With TASK, we obtain for N-on-O substitutional defect near the amorphous Al2O3/amorphous In3GaZn2O8 heterointerface (2.4 Å from interface 1 in a-In3GaZn2O8, coordinated by 2 Ga and 1 Zn) (remark: one site in one model; includes a wider rearrangement of the stack; not converged with the cell's size; its depth differs with its charge; the same calculation in HSE06 missed its lab check) a spacing of the (q/q−1) and (q+1/q) charge transition levels, U_eff = ε(q/q−1) − ε(q+1/q), at q = +4 of -0.52 eV.
With HSE06, we obtain for interstitial O near the interface of a-SiO2 on a-InGaZnO4 (interface model 2) (1.1 Å from interface 2 in a-SiO2, coordinated by 1 In and 1 O in the +1 charge state and by 3 In in the -2 charge state) (remark: one site in one model; includes a wider rearrangement of the stack; the defect moves or rebonds away from this site; not converged with the cell's size; its depth differs with its charge; this method missed its lab check) a spacing of the (q/q−1) and (q+1/q) charge transition levels, U_eff = ε(q/q−1) − ε(q+1/q), at q = 0 of 1.14 eV.
With HISS, we obtain for H interstitial near the nitrided SiO2/4H-SiC interface on the polar faces (nitrided SiO2/4H-SiC(000-1) interface 2 (C face), 0.3 Å into the a-SiO2, bound to 1 N in the +1 charge state and 1 C in the -1 state) (remark: one site in one model; includes a wider rearrangement of the stack; its rebonding leaves an atom further out short of a bond; the same calculation in HSE06 missed its lab check) a spacing of the (q/q−1) and (q+1/q) charge transition levels, U_eff = ε(q/q−1) − ε(q+1/q), at q = 0 of 0.10 eV.
With HISS, we obtain for a Ga vacancy near the interface of SiO2 on the polar faces of GaN (5.9 Å into the GaN from interface 1, the Ga face, (0001), of GaN against SiO2, at a site bonded to 4 N) (remark: one site in one model; the defect moves or rebonds away from this site; not converged with the cell's size; an unsure charge correction; a broken-symmetry spin state; the same calculation in HSE06 missed its lab check) a spacing of the (q/q−1) and (q+1/q) charge transition levels, U_eff = ε(q/q−1) − ε(q+1/q), at q = +2 of -1.13 eV.
With TASK, we obtain for interstitial N near the a-HfO2/a-InGaZn4O7 interface (0.6 Å into the amorphous HfO2 from interface 2, bonded to 3 O at charge +5, bonded to 1 Hf + 1 In + 1 O + 1 Zn at charge -1) (remark: one site in one model; includes a wider rearrangement of the stack; the defect moves or rebonds away from this site; not converged with the cell's size; the same calculation in HSE06 missed its lab check) a spacing of the (q/q−1) and (q+1/q) charge transition levels, U_eff = ε(q/q−1) − ε(q+1/q), at q = 0 of -0.46 eV.
With HISS, we obtain for W on Si's site near the interface of SiO2 on Si(001) (model 3) (1.4 Å into the amorphous SiO2 from interface 2, at a site bonded to 4 O) (remark: one site in one model; not converged with the cell's size; the same calculation in HSE06 missed its lab check) a spacing of the (q/q−1) and (q+1/q) charge transition levels, U_eff = ε(q/q−1) − ε(q+1/q), at q = +1 of 1.19 eV.
Calculations on Al-on-Si substitution near the SiO2/polar Al0.25Ga0.75N interfaces (5.7 Å deep in a-SiO2 on N-face Al0.25Ga0.75N (000-1), interface 2, 4 O neighbours) with HISS (remark: one site in one model; the same calculation in HSE06 missed its lab check) yield a spacing of the (q/q−1) and (q+1/q) charge transition levels, U_eff = ε(q/q−1) − ε(q+1/q), at q = 0 of -0.01 eV.